Simulation summary

We ran r2SCAN on BaCuTeF (P4/nmm, No. 129) (remark: has imaginary modes) and found that its high-frequency relative permittivity is 6.14, its index of refraction (n) is 2.48, its birefringence magnitude is 0.474, its R (below Eg) is 0.181, its electronic polarizability volume is 13.9 Å³ per formula unit and its max. polar LO freq. is 328 cm⁻¹. We ran HSE06 on SrCuTeF (P4/nmm) and found that its high-frequency relative permittivity is 5.63, its index of refraction (n) is 2.37, its birefringence magnitude is 0.387, its R (below Eg) is 0.166 and its electronic polarizability volume is 12.0 Å³ per formula unit. When SrLaCuTeS2 (Cmcm, No. 63) is calculated with HSE06, the high-frequency relative permittivity is 5.70, the index of refraction (n) is 2.39, the birefringence magnitude is 0.226, the R (below Eg) is 0.168 and the electronic polarizability volume is 24.1 Å³ per formula unit. When ZnFeSi2O6 (C2/c, No. 15) is calculated with r2SCAN+U and HSE06, the high-frequency relative permittivity is 2.96, the lattice contribution to the permittivity ε_latt is 4.29, the index of refraction (n) is 1.72, the birefringence magnitude is 0.052, the R (below Eg) is 0.070 and the electronic polarizability volume is 10.7 Å³ per formula unit. When hexagonal perovskite Ba5Nb4O15 is calculated with HSE06, the high-frequency relative permittivity is 4.38, the index of refraction (n) is 2.09, the birefringence magnitude is 0.121, the R (below Eg) is 0.125 and the electronic polarizability volume is 43.7 Å³ per formula unit. When Ca3MgS4 (P4/mmm) is calculated with HSE06, the high-frequency relative permittivity is 4.63, the index of refraction (n) is 2.15, the birefringence magnitude is 0.004, the R (below Eg) is 0.133 and the electronic polarizability volume is 22.8 Å³ per formula unit. We ran r2SCAN on Ba2YTaO6 (I4/m) and found that its high-frequency relative permittivity is 4.26, its lattice contribution to the permittivity ε_latt is 31.2, its index of refraction (n) is 2.06, its birefringence magnitude is 0.010, its R (below Eg) is 0.121 and its electronic polarizability volume is 18.8 Å³ per formula unit. We ran HSE06 on ScPSe2S2 (P-1, No. 2) and found that its high-frequency relative permittivity is 5.73, its index of refraction (n) is 2.39, its birefringence magnitude is 0.476, its R (below Eg) is 0.169 and its electronic polarizability volume is 21.0 Å³ per formula unit. When Mg3Co2O7 (Cmc21, No. 36) is calculated with HSE06, the high-frequency relative permittivity is 7.48, the index of refraction (n) is 2.74, the birefringence magnitude is 0.299, the R (below Eg) is 0.216 and the electronic polarizability volume is 17.9 Å³ per formula unit. When Ag2CuFeF7 (C2/c, No. 15) is calculated with r2SCAN+U and HSE06, the high-frequency relative permittivity is 2.70, the lattice contribution to the permittivity ε_latt is 6.32, the index of refraction (n) is 1.64, the birefringence magnitude is 0.054, the R (below Eg) is 0.059 and the electronic polarizability volume is 12.7 Å³ per formula unit. When Ba2BiSbO6 (Fm-3m) is calculated with r2SCAN (remark: has imaginary modes), the high-frequency relative permittivity is 4.87, the index of refraction (n) is 2.21, the birefringence magnitude is 0.000, the R (below Eg) is 0.142, the electronic polarizability volume is 21.2 Å³ per formula unit and the max. polar LO freq. is 669 cm⁻¹. When chalcopyrite InGaP2 is calculated with HSE06, the high-frequency relative permittivity is 9.10, the index of refraction (n) is 3.02, the birefringence magnitude is 0.022, the R (below Eg) is 0.252 and the electronic polarizability volume is 15.9 Å³ per formula unit. When Mg3PN (R-3c) is calculated with r2SCAN (remark: has imaginary modes), the high-frequency relative permittivity is 7.65, the index of refraction (n) is 2.77, the birefringence magnitude is 0.019, the R (below Eg) is 0.220, the electronic polarizability volume is 11.8 Å³ per formula unit and the max. polar LO freq. is 637 cm⁻¹. When Ba3Sb2O8 (R-3m, No. 166) is calculated with HSE06, the high-frequency relative permittivity is 3.34, the index of refraction (n) is 1.83, the birefringence magnitude is 0.043, the R (below Eg) is 0.086 and the electronic polarizability volume is 23.9 Å³ per formula unit. When Sr3TeSe2 (P-3m1, No. 164) is calculated with HSE06, the high-frequency relative permittivity is 4.92, the index of refraction (n) is 2.22, the birefringence magnitude is 0.008, the R (below Eg) is 0.143 and the electronic polarizability volume is 26.4 Å³ per formula unit. We ran r2SCAN+U and HSE06 on Sr2CoMoO6 (P-1, No. 2) and found that its high-frequency relative permittivity is 4.89, its lattice contribution to the permittivity ε_latt is 19.6, its index of refraction (n) is 2.21, its birefringence magnitude is 0.008, its R (below Eg) is 0.142 and its electronic polarizability volume is 16.7 Å³ per formula unit. When P4ON6 (Pnnm, No. 58) is calculated with r2SCAN, the high-frequency relative permittivity is 3.38, the lattice contribution to the permittivity ε_latt is 3.48, the index of refraction (n) is 1.84, the birefringence magnitude is 0.128, the R (below Eg) is 0.087 and the electronic polarizability volume is 15.2 Å³ per formula unit. We ran r2SCAN and HSE06 on RbCr5S8 (C2/m) and found that its high-frequency relative permittivity is 7.63, its lattice contribution to the permittivity ε_latt is 4.44, its index of refraction (n) is 2.76, its birefringence magnitude is 0.331, its R (below Eg) is 0.219 and its electronic polarizability volume is 43.6 Å³ per formula unit. We ran HSE06 on Bi2Te2O5(TeO3)2 (P21/c, No. 14) and found that its high-frequency relative permittivity is 4.73, its index of refraction (n) is 2.17, its birefringence magnitude is 0.066, its R (below Eg) is 0.137 and its electronic polarizability volume is 35.2 Å³ per formula unit. Measurements on Bi2Te2O5(TeO3)2 (chekhovichite, P21) find a refractive index of 2.5 (at 589 nm, middle principal value). When LiNdTi2O6 (Pmc21, No. 26) is calculated with HSE06, the high-frequency relative permittivity is 4.74, the index of refraction (n) is 2.18, the birefringence magnitude is 0.088, the R (below Eg) is 0.137 and the electronic polarizability volume is 14.9 Å³ per formula unit. When TaO(AsO4) (Pnma, No. 62) is calculated with r2SCAN (remark: has imaginary modes), the high-frequency relative permittivity is 3.54, the index of refraction (n) is 1.88, the birefringence magnitude is 0.092, the R (below Eg) is 0.093, the electronic polarizability volume is 12.1 Å³ per formula unit and the max. polar LO freq. is 1082 cm⁻¹. When ZrV(PO4)2 (C2/m) is calculated with r2SCAN+U and HSE06, the high-frequency relative permittivity is 3.29, the lattice contribution to the permittivity ε_latt is 6.11, the index of refraction (n) is 1.81, the birefringence magnitude is 0.119, the R (below Eg) is 0.084 and the electronic polarizability volume is 14.8 Å³ per formula unit. When Rb3BAs2 (C2/c, No. 15) is calculated with r2SCAN and r2SCAN+rVV10, the high-frequency relative permittivity is 4.25, the lattice contribution to the permittivity ε_latt is 3.58, the index of refraction (n) is 2.06, the birefringence magnitude is 0.472, the R (below Eg) is 0.120 and the electronic polarizability volume is 25.2 Å³ per formula unit. We ran r2SCAN on Ag2BiScS4 (P2/m, No. 10) and found that its high-frequency relative permittivity is 11.0, its lattice contribution to the permittivity ε_latt is 47.9, its index of refraction (n) is 3.32, its birefringence magnitude is 0.443, its R (below Eg) is 0.289 and its electronic polarizability volume is 30.8 Å³ per formula unit. When Sr2ScAlSe5 (Cmc21) is calculated with r2SCAN and r2SCAN+rVV10, the high-frequency relative permittivity is 5.92, the lattice contribution to the permittivity ε_latt is 7.65, the index of refraction (n) is 2.43, the birefringence magnitude is 0.095, the R (below Eg) is 0.174 and the electronic polarizability volume is 34.2 Å³ per formula unit. When Ba2GeS4 (P21/m) is calculated with HSE06, the high-frequency relative permittivity is 4.57, the index of refraction (n) is 2.14, the birefringence magnitude is 0.043, the R (below Eg) is 0.131 and the electronic polarizability volume is 24.8 Å³ per formula unit. When langasite-type Sr3Fe3NbSi2O14 is calculated with HSE06, the high-frequency relative permittivity is 3.57, the index of refraction (n) is 1.89, the birefringence magnitude is 0.098, the R (below Eg) is 0.095 and the electronic polarizability volume is 34.0 Å³ per formula unit. We ran r2SCAN and r2SCAN+rVV10 on C4H7N8NaO3 (P-1, No. 2) and found that its high-frequency relative permittivity is 2.67, its lattice contribution to the permittivity ε_latt is 1.74, its index of refraction (n) is 1.63, its birefringence magnitude is 0.324, its R (below Eg) is 0.058 and its electronic polarizability volume is 18.4 Å³ per formula unit. When K4BeAs2 (R-3m) is calculated with r2SCAN and r2SCAN+rVV10, the high-frequency relative permittivity is 4.20, the lattice contribution to the permittivity ε_latt is 3.38, the index of refraction (n) is 2.05, the birefringence magnitude is 0.215, the R (below Eg) is 0.118 and the electronic polarizability volume is 29.0 Å³ per formula unit. When Ba6Mg11F34 (P-1, No. 2) is calculated with r2SCAN, the high-frequency relative permittivity is 2.18, the lattice contribution to the permittivity ε_latt is 6.45, the index of refraction (n) is 1.48, the birefringence magnitude is 0.011, the R (below Eg) is 0.037 and the electronic polarizability volume is 45.2 Å³ per formula unit. When SrAg2P4O12 (P4/nbm, No. 125) is calculated with r2SCAN, the high-frequency relative permittivity is 2.83, the lattice contribution to the permittivity ε_latt is 4.41, the index of refraction (n) is 1.68, the birefringence magnitude is 0.005, the R (below Eg) is 0.065 and the electronic polarizability volume is 22.8 Å³ per formula unit. When CaZnVF6 (P-31c) is calculated with r2SCAN+U and HSE06, the high-frequency relative permittivity is 2.18, the lattice contribution to the permittivity ε_latt is 3.88, the index of refraction (n) is 1.48, the birefringence magnitude is 0.031, the R (below Eg) is 0.037 and the electronic polarizability volume is 8.03 Å³ per formula unit.